When platinum impurity atoms dissolved in zirconium diboride (ZrB2) (No. 191) (chemical potentials bounded by the elemental phases or spontaneous vacancy formation, competing compounds not considered) is calculated with r2SCAN (remark: this method missed its lab check; may not be converged with the cell's size; this route is in doubt), the equilibrium activation energy for diffusion by the Zr vacancy mechanism, relative to its most stable site (Zr-rich limit) is 12.89 eV and the equilibrium activation energy for diffusion by the Zr vacancy mechanism, relative to its most stable site (B-rich limit) is 6.02 eV.
When osmium impurity atoms dissolved in zirconium nitride (ZrN) (No. 225) (chemical potentials bounded by the elemental phases or spontaneous vacancy formation, competing compounds not considered) is calculated with optB86b-vdW on r²SCAN geometries (remark: the same calculation in r2SCAN missed its lab check; this route is in doubt), the equilibrium activation energy for diffusion by the Zr vacancy mechanism, relative to its most stable site (Zr-rich limit) is 6.54 eV and the equilibrium activation energy for diffusion by the Zr vacancy mechanism, relative to its most stable site (N-rich limit) is 2.71 eV.
We ran optB86b-vdW on r²SCAN geometries on tungsten impurity atoms dissolved in zirconium carbide (ZrC) (No. 225) (chemical potentials bounded by the elemental phases or spontaneous vacancy formation, competing compounds not considered) (remark: the same calculation in r2SCAN missed its lab check; this route is in doubt) and found that its equilibrium activation energy for diffusion by the Zr vacancy mechanism, relative to its most stable site (Zr-rich limit) is 12.93 eV and its equilibrium activation energy for diffusion by the Zr vacancy mechanism, relative to its most stable site (C-rich limit) is 11.74 eV.